Calculated properties

HSE06 hybrid DFT predicts that LiAlO2 (space group I-42d) (I-42d order) has a cell length a of 6.235 Å, a cell parameter along the b axis of 6.235 Å, a c-axis length of 8.317 Å, a density of 2.708 g/cc and a ⟨d_NN⟩ of 1.823 Å. As measured, LiAlO2 (phase not stated) has a density of 2.554 g/cm³. Stillinger-Weber (force field) gives Cd2Hg4S3Se3 (space group Cm, #8) (-2.4% isotropic strain within the (100) plane) a volume per atom of 26 Å^3/atom. PET-OMat-S (machine-learned potential) predicts that L12 FePd3 (-2.4% [110] uniaxial strain, lateral dimensions fixed) has an E_strain of 6.855 meV/atom and an axial stress under uniaxial loading (tensile positive) of -6.459 GPa. HSE06+D3 predicts that PdSe2Br6 (space group P-1, #2) has a computed lowest direct bandgap of 2.572 eV, an arithmetic mean of the Voigt and Reuss shear moduli of 4.05 GPa, an isotropic Young's modulus in the Voigt–Reuss–Hill (VRH) scheme of 10.31 GPa and a Poisson's ratio (Hill) of 0.274. HSE06 hybrid DFT predicts that TiPd5Si (space group P4/mmm) has a computed bandgap of 0.0 eV. HSE06 hybrid DFT gives ScAg2SbS4 (space group P2/m, #10) a volume per atom of 20 Å^3/atom. HSE06 hybrid DFT predicts that MnPt2Co3 (space group C2/m, #12) (remark: doubtful: the cell isn't fully relaxed) has an electronic density of states near the Fermi level (within about 0.2 eV) of 0.338 states/eV per atom, a spin polarisation near the Fermi level of -43.14 % and a maximum site-projected spin moment of 4.182 μB. HSE06+D3(BJ) predicts that Ti2NbSnS8 (space group P2/m, #10) (constrained to the Hf2NbSnS8 lattice) has a computed bandgap of 0.0 eV.